crystal & space group & functional & remark & E_mix (ref. BaLa₂Co and BaLa₂Cu, both P3̄m1) [meV per atom] \\
\hline
Ba3La6Co2Cu & P-31m & HISS & doubtful: the cell and its end members may not have kept one structure & -33.09 \\